{"formula": "bare RuAl (110) substrate", "case": "surface Ru atom (bonded to 6 Al and 4 Ru, and to 2 C of the adsorbate; 0.2 Å above the adsorbate-free surface's top heavy atom) beside intact adsorbed tricarbonyl(1,3-cyclohexadiene)ruthenium, coverage 1.00 per nm²", "xc": "PBEsol ΔSCF on r2SCAN+rVV10 geometries", "remark": "its lab check passed, but had no case like this", "core-level Ru 3d5/2 binding-energy shift (relative to the substrate's own line) [eV]": 0.56}